Computed values

tetragonal YInN2 (P4/mmm, no. 123), lattice parameters set to YScN2 values; PET-OMat-S (machine-learned potential); Voigt–Reuss–Hill shear modulus: 111.8 GPa; VRH-averaged elastic modulus E: 279.6 GPa; C11: 344.9 GPa; C12: 107.8 GPa; C13: 107.0 GPa; C33: 346.4 GPa
trigonal TaNbP2 (P-3m1, no. 164); SevenNet-0 (machine-learned potential); Voigt–Reuss–Hill shear modulus: 45.69 GPa; VRH-averaged elastic modulus E: 125.6 GPa; C11: 206.7 GPa; C12: 116.3 GPa; C13: 166.9 GPa; C33: 246.8 GPa
orthorhombic RuPtO4 (Cmmm, no. 65); SevenNet-0 (machine-learned potential); Voigt–Reuss–Hill shear modulus: 57.69 GPa; VRH-averaged elastic modulus E: 161.0 GPa
wurtzite GaP (P63mc); PET-OMat-S (machine-learned potential); Voigt–Reuss–Hill shear modulus: 47.27 GPa; VRH-averaged elastic modulus E: 117.7 GPa; C11: 144.7 GPa; C12: 52.38 GPa; C13: 30.84 GPa; C33: 174.4 GPa [observed: GaP (F-43m): shear modulus = 56.5 GPa; GaP (zincblende, F-43m): Young's modulus = 142.9 GPa (isotropic polycrystal average)]
AuScO2 (R-3m); PET-OMAD-S (machine-learned potential); Voigt–Reuss–Hill shear modulus: 38.44 GPa; VRH-averaged elastic modulus E: 106.2 GPa; C11: 205.1 GPa; C12: 81.40 GPa; C13: 115.4 GPa; C33: 373.7 GPa
W2SeTe3 (P3m1); rev-vdW-DF2; Voigt–Reuss–Hill shear modulus: 30.79 GPa; VRH-averaged elastic modulus E: 74.26 GPa; C11: 143.4 GPa; C12: 30.14 GPa; C13: 11.66 GPa
orthorhombic Sc4Ru2InAl (Pmmm, no. 47); PET-OMat-S (machine-learned potential); Voigt–Reuss–Hill shear modulus: 51.66 GPa; VRH-averaged elastic modulus E: 131.7 GPa
YLu2F9 (P-3m1); DFT (PBEsol); Voigt–Reuss–Hill shear modulus: 45.04 GPa; VRH-averaged elastic modulus E: 115.7 GPa; C11: 166.7 GPa; C12: 50.20 GPa; C13: 19.22 GPa; C33: 312.7 GPa
cubic cadmium stannate (Fd-3m, no. 227); MACE-MPA-0 (machine-learned potential); Voigt–Reuss–Hill shear modulus: 33.86 GPa; VRH-averaged elastic modulus E: 92.37 GPa; C11: 152.3 GPa; C12: 93.89 GPa; C44: 37.37 GPa; Poisson's ratio (Voigt–Reuss–Hill average): 0.364
rhombohedral Mn2Ni4MgGa (R-3m, no. 166); MACE-MPA-0 (machine-learned potential); Voigt–Reuss–Hill shear modulus: 43.37 GPa; VRH-averaged elastic modulus E: 117.8 GPa; C11: 254.4 GPa; C12: 101.0 GPa; C13: 66.14 GPa; C33: 270.4 GPa
Heusler Co2MnGa; MACE-MPA-0 (machine-learned potential); Voigt–Reuss–Hill shear modulus: 93.36 GPa; VRH-averaged elastic modulus E: 236.9 GPa; C11: 234.0 GPa; C12: 138.8 GPa; C44: 146.2 GPa; Poisson's ratio (Voigt–Reuss–Hill average): 0.269
hexagonal Lu2NiSi3 (P-6m2, no. 187); PET-OMat-S (machine-learned potential); Voigt–Reuss–Hill shear modulus: 44.91 GPa; VRH-averaged elastic modulus E: 117.0 GPa; C11: 170.7 GPa; C12: 102.0 GPa; C13: 66.31 GPa; C33: 113.4 GPa
In3AsSb2 (I-4m2); DFT (LDA) (remark: doubtful); Voigt–Reuss–Hill shear modulus: 21.55 GPa; VRH-averaged elastic modulus E: 56.57 GPa; C11: 82.02 GPa; C12: 29.30 GPa; C13: 39.95 GPa; C33: 69.71 GPa
cubic Ga3YN4 (P-43m, no. 215), lattice parameters set to Ga3InN4 values; DFT (PBEsol); Voigt–Reuss–Hill shear modulus: 51.28 GPa; VRH-averaged elastic modulus E: 141.1 GPa; C11: 235.4 GPa; C12: 165.6 GPa; C44: 66.31 GPa
rhombohedral Mg2Hg6SeSTe6 (R3m, no. 160); PET-OMat-S (machine-learned potential); Voigt–Reuss–Hill shear modulus: 13.05 GPa; VRH-averaged elastic modulus E: 34.73 GPa; C11: 55.15 GPa; C12: 24.33 GPa; C13: 21.38 GPa; C33: 63.72 GPa
rhombohedral TaNbCo4 (R-3m, no. 166); PET-OMat-S (machine-learned potential); Voigt–Reuss–Hill shear modulus: 114.7 GPa; VRH-averaged elastic modulus E: 291.1 GPa; C11: 370.9 GPa; C12: 134.9 GPa; C13: 123.9 GPa; C33: 382.3 GPa